Computed values

wurtzite GaN, Fe(Ga)–Mg(Ga), Cs geometry, charge q = 0 by PBEsol at r2SCAN's lattice -> mean distance from Mg to 3 N neighbours (for the defect's Mg) 2.035 Å